First-principles data

Calculations on the recoil ejection of F from the surface of fluorinated monoclinic HfO2(001), with 7.6 bridging F per nm² (kick along the outward normal to the F atom, which has 2 F-Hf bonds to the surface and is outermost, 1.06 nm² cell at 0 K, one trajectory after a recoil of 8.735 eV) with r2SCAN molecular dynamics (remark: the fragment may still share charge with the slab where its flight was stopped) yield an upward displacement of the F atom at 5.84 fs of 0.54 Å, an upward displacement of the F atom at 12.28 fs of 1.07 Å, an upward displacement of the F atom at 18.36 fs of 1.52 Å, an upward displacement of the F atom at 26.66 fs of 2.05 Å, an upward displacement of the F atom at 36.08 fs of 2.58 Å and an upward displacement of the F atom at 44.72 fs of 3.02 Å. Calculations on the C11b MoSi2(110) / 2.8 C atoms per nm² / C11b MoSi2(110) junction (listed from the bottom up, close-packed rows parallel) with PBEsol + Landauer transport (remark: the same calculation in r2SCAN missed its lab check on sharp joins of pure metals; an idealized interface; sensitive to the cell, as the crystal has few channels) yield a specific resistance of 3.41 fΩ m², an average reflection probability R of 29.2 % and an area-normalized Landauer conductance of 0.08579 ×10¹⁵ S/m². With LAK + Landauer transport, we obtain for nitrogen at the Σ13 (431) symmetric tilt boundary about the [$\bar{1}$11] axis in fcc copper (interstitial, 3.07 solute atoms per nm²) (remark: the same calculation in r2SCAN missed its lab check on pure metals' clean boundaries; the solute changed the boundary's structure; may not be converged) an increase in resistance-area product over the clean boundary of 0.438 fΩ m², a specific resistance of 0.584 fΩ m², an average reflection probability R of 40.3 % and an area-normalized Landauer conductance of 0.6890 ×10¹⁵ S/m². With r2SCAN+rVV10, we obtain for HNMe2 adsorbed on GaN(0001), with OH on three in four of the top Ga atoms and H2O on the rest (coverage 0.95 per nm², reacted: C2H8N (with H from the surface, unbound)) (remark: not checked against measurements; the slab has an unscreened polarization field; the surface is metastable, as it has a lower form; other products may be lower) a reactive adsorption energy E$_{ads}$ vs. gas-phase adsorbate (more negative = stronger binding) of -1.20 eV. With transition-state theory on HSE06-D3(BJ)//r2SCAN+rVV10 with a ωB97M-V cluster correction, we obtain for the etch step (*N)2(*NH)Si(SH) + HF(g) + H2O(g) → (*N)2(*NH)SiF + H2O(g) + H2S(g) (HF replacing SH, with H2O as the proton's relay) on (0001)-oriented β-Si$_3$N$_4$ covered by NH$_2$ and NH species at respective areal densities of 6.0 and 6.0 per nm² (1.50 nm² cell) (remark: r2SCAN+rVV10 missed its lab check on barriers; a barrierless path may exist; a higher saddle may lie on the way; a lower adsorbed state, with the proton already passed, may exist) a common logarithm of the rate coefficient in s⁻¹ for crossing the barrier from the adsorbed state at 25 °C of -16.3, a common logarithm of the rate coefficient in s⁻¹ for crossing the barrier from the adsorbed state at 250 °C of -4.0 and a common logarithm of the rate coefficient in s⁻¹ for crossing the barrier from the adsorbed state at 600 °C of 2.6. With optB86b-vdW on r2SCAN geometries, we obtain for vacancy-mediated migration of nickel in MoN in Pnma (on Mo's site, paired with a vacancy of Mo, axes b < c < a, rich limits set by the pure elements or spontaneous vacancies, ignoring other compounds) (remark: the same calculation in r2SCAN missed its lab check; the perfect host can distort, which makes this less sure; diffusion in real samples may be far faster) an activation energy of diffusion with equilibrium vacancies, Mo-rich of 3.16 eV and an activation energy of diffusion with equilibrium vacancies, N-rich of 2.08 eV. With r2SCAN+rVV10 on r2SCAN geometries, we obtain for an extra K atom in organosilicate low-k glass (SiCOH) with one methyl group bonded to each Si (Fermi level at mid-gap) (remark: not checked against measurements; the glass is a bond-switching model) a most stable charge state of 1 e. Calculations on the nickel–copper neutral-atom pair in isolation (lowest electronic state found) with scalar-relativistic r2SCAN yield an E(HOMO) at a distance of 2 Å of -3.81 eV. With ωB97M-V//ωB97X-D3(BJ), we obtain for the gas-phase dissociation SiBr(OMe)⁺ → SiBr + OCH3⁺ (rearranged) (remark: not checked against measurements) a dissociation energy D_0 of 2.95 eV. With r2SCAN+rVV10, we obtain for ZrCp(NMe2)3 adsorbed on Si(111), with one H on each top Si atom (coverage 0.87 per nm², intact) an E$_{def}$,surf of 0.02 eV, an adsorbate distortion energy of 0.07 eV, an interaction energy of the deformed adsorbate and surface of -0.64 eV and a nonlocal correlation contribution to the adsorption energy (dispersion) of -0.54 eV. Calculations on the reaction Si-H + NH3 → Si-NH2 + H2 of one molecule with one Si-H bond in hydrogenated amorphous silicon-carbon alloy (a-SiC:H) with 42 at.% H (model composition Si$_{40}$C$_{44}$H$_{60}$) (at one 1.5 Å bond picked for a low transition state, with the attacked Si bonded to 1 H and 3 C, and the leaving H to 1 Si, in the product) with r2SCAN+rVV10 (remark: the glass is a bond-switching model) yield a distance from the molecule-derived N to the attacked Si site of 1.74 Å. With DLPNO-CCSD(T)/CBS//B3LYP-D4 plus ωB97M-V/SMD solvation with no outer waters, we obtain for the aqueous equilibrium [TiCl3(H2O)3]⁺ + Cl⁻ ⇌ [TiCl4(H2O)2] + H2O (remark: the same calculation in ωB97M-V/SMD missed its lab check; the method's mean absolute error on like measurements is 9.5 log units) a base-10 logarithm of the binding constant K at 25 °C of 12.1. With rev-vdW-DF2, we obtain for SiH$_2$OC(CH$_3$)(CHC(CH$_3$)(O))* → acac* + SiH$_2$* on Ru(0001) (acac: acetylacetonate) a r(O···Si) of the scissile bond in the transition structure of 2.42 Å, a modulus of the imaginary harmonic frequency of the transition structure on a rigid slab of 150 1/cm, a net atomic Bader charges summed over the adsorbate in the transition state of -0.31 e and a change in forward activation energy on including zero-point energy of -0.06 eV. With LAK on r2SCAN geometries, we obtain for a Ga atom (bonded to 4 O; 3.43 Å from the defect) at interstitial H (charge -1; as H on metal; nearest metals In at 1.7 Å, Ga at 2.9 Å, In at 2.9 Å, Ga at 3.4 Å and Ga at 3.5 Å) in a-InGaZnO$_4$ (low density, 5.53 g/cc) (remark: such values missed their lab check; a learned potential made the glass; usually not the lowest form at this charge; includes a lasting rearrangement of the glass; the sign means little, as η is near 1) a NQCC C_Q for Ga-71 of 15.9 MHz. Calculations on a C atom (in C5H8O2; bonded to 2 C and O) of reacted acetylacetone (enol) (turned into C6H11O2 (with CH3 from the slab, on Si)) on silylated SiO$_2$ (α-cristobalite, (101) face) with 2.4 –OSi(CH₃)₃ and 2.4 residual OH per nm² (coverage 0.61 per nm²) with HSE06 ΔSCF on r2SCAN+rVV10 geometries (remark: not checked against measurements; one of several forms of this termination; other products may be lower) yield a ΔE$_b$(C 1s) relative to the C site in an isolated Hacac molecule bonded to O and 2 C (non-H neighbors at 1.25, 1.43 and 1.50 Å) of -2.30 eV. Calculations on wurtzite AlN doped with Mg on 18.8% of cation sites and charge-compensated by vacancies on 6.25% of the N sites (stress-free, one quasi-random Al39Mg9N45 cell, single domain) with hybrid DFT (HSE06) (remark: the same calculation in r2SCAN+rVV10 missed its lab check) yield a piezoelectric charge coefficient (d33) of 10.8 pm/V, a piezoelectric charge coefficient (d31) of -3.8 pm/V, a piezoelectric charge coefficient (d15) of -3.3 pm/V and an effective thin-film piezoelectric constant d33,f, clamped in plane, along c of 7.59 pm/V. Calculations on a substrate-free ZrO$_2$ film 8 cation layers thick, cut parallel to the (100) plane of the tetragonal P42/nmc crystal (indexed on a 3.6 × 3.6 × 5.2 Å cell, with 3 × (O replaced by NH) on each face per 37 Å² cell) with r2SCAN+rVV10 (remark: not checked against measurements; it may have no barrier to the lower form; sensitive to the arrangement of H; only metastable) yield a (d_7,8 − d$_{bulk}$)/d$_{bulk}$ for cation planes numbered from the face with higher E$_{vac}$ of -15.0 %. Calculations on a 6-atom Ru cluster on monolayer 1T-HfS2 (lowest heaped or upright form) with r2SCAN+rVV10 yield a minimum intra-cluster Ru-Ru bond length of 2.48 Å, a shortest interatomic distance to S in the surface of 2.17 Å, a cluster net charge from Bader analysis of 0.47 e, a net spin magnetisation of the cluster by Hirshfeld partitioning of 2.0 Bohr magnetons and a cluster/support interaction energy with the isolated cluster kept at its adsorbed geometry (positive for attraction) of 12.62 eV. Calculations on an O atom (bonded to 3 In and 1 Zn; 3.43 Å from the defect) at interstitial H (charge -1; as H on metal; nearest metals In at 1.9 Å, In at 2.0 Å, Zn at 3.1 Å, Zn at 3.3 Å and Zn at 3.5 Å) in In-Ga-Zn oxide (amorphous, 2:1:2 metal atomic ratio) with DFT (r2SCAN) (remark: not checked against measurements; a learned potential made the glass; usually not the lowest form at this charge; includes a lasting rearrangement of the glass; without the cell's charged background, about 0.2 eV higher per unit of positive charge; with the core hole its sign may differ) yield an initial-state contribution to the O 1s binding energy shift from the average over O atoms in the defect-free film of 0.27 eV and an initial-state contribution to the O 1s binding energy shift, referenced to the same atom with no defect present of 0.03 eV. With ωB97X-D3(BJ), we obtain for the transition state of the gas-phase reaction HfCpCl3 + B(OH)(OSiH3)2 → Hf(OB(OSiH3)2)Cl3 + CpH (singlet path; second reactant: a molecular model of boron's hydroxyl; surface modeled: silica) (remark: another of the model's groups binds in the highest saddle, which may lie too low) a length of the breaking Hf–C bond of 2.58 Å, a Hf–C Mayer BO (bond being broken) of 0.59, a length of the breaking H–O bond of 1.26 Å, a H–O Mayer BO (bond being broken) of 0.34, a forming Hf–O bond length of 2.14 Å and a forming-bond Hf-O Mayer BO of 0.62. With optB86b-vdW on r2SCAN geometries, we obtain for $\mathrm{Cu_{i}}$ diffusion in TiB$_2$ in P6/mmm (remark: not checked against measurements) an activation energy for migration within the (001) plane of 0.96 eV, a 3D migration barrier of 1.70 eV, a relative energy of the true interstitial configuration, referenced to the most stable configuration with the atom on a host site of 0.55 eV and a diffusion barrier between interstitial sites, excluding paths that rest on a host atom's site of 0.41 eV. Calculations on an F atom (bonded to Ti of the surface) of reacted hexafluorobutadiene (split into C4F5 (on Ti) and F (on Ti)) on clean TiN(100) (coverage 0.86 per nm²) with r2SCAN on r2SCAN+rVV10 geometries (remark: other products may be lower) yield a Q$_{Bader}$ of F (ground state) of -0.68 e, a F Bader charge (core-hole state, incl. hole charge) of 0.00 e and an increase in the adsorbate's Bader electron population with the core hole (an overestimate of the charge transfer) of 0.39. With DFT (PBEsol), we obtain for P at the Σ5 symmetric tilt grain boundary on the (310) plane with [001] tilt axis in fcc Rh (one solute atom per 0.91 nm²) (remark: only its sign in r2SCAN was checked against measurements) a free-surface minus interface segregation energy per solute atom (Rice-Wang, negative = embrittling), with the most stable site on either fracture surface of -0.81 eV. Calculations on a neutral N vacancy in VN in P-6m2 (removed N referred to the pure element) with RPBE on rescaled r2SCAN geometries (remark: not checked against measurements) yield an energy of formation of 3.0 eV.